DFT results

Crystal; Symmetry; Case; Method; Lowest optical phonon at the zone centre (negative if imaginary) [cm⁻¹]
orthorhombic NbAl; Cmmm; -; rev-vdW-DF2; 160.6
orthorhombic TiPtSi; Pnma; +1.6% biaxial strain parallel to (001); PET-OMAD-S (machine-learned potential); 74.16
tetragonal Pb₂HfZrO₆; P4/mmm; at 5 gigapascals; PBE; -114.9
rhombohedral Zn₂SeTe; R3m; -; PBEsol; 45.76
YIn3N4; Cmmm; -; MACE-MPA-0 (machine-learned potential); 92.69
rhombohedral GeSi₃; R3m; -; PET-OMAD-S (machine-learned potential); 84.54
tetragonal TaRuCoAl; P4mm; +1.5% biaxial strain parallel to (001); r2SCAN; 135.7
cubic Ba₃GeTe₄; Pm3̄m; -; MACE-MPA-0 (machine-learned potential); -145.0